{"formula": "Sb2SnZn2 (401) surface", "sg": "C2/m", "xc": "r2SCAN+rVV10", "surface energy [J/m^2]": 0.6}
{"formula": "AgFKNO3 (211) surface", "sg": "P212121", "xc": "DFT-r2SCAN", "surface energy [J/m^2]": 0.2}